* Ti$_{2}$NbVN$_{4}$ (space group C2/m), (001)-plane biaxial strain: +3.6%: DFT-PBE calculated VBM–CBM gap 0.00 eV
* In$_{2}$Sb$_{4}$Te$_{9}$, sheet: DFT-r2SCAN calculated VBM–CBM gap 0.30 eV
* NaLiNb$_{2}$O$_{6}$ (space group R3), under +0.75% shear between [0001] and [1-100]: HSE06@PBE calculated VBM–CBM gap 5.11 eV
* wurtzite gallium arsenide (space group P6$_{3}$mc): GW (G₀W₀@PBE) calculated VBM–CBM gap 0.97 eV [lab value: GaAs (phase not stated): band gap = 1.43 eV (low-temperature grown)]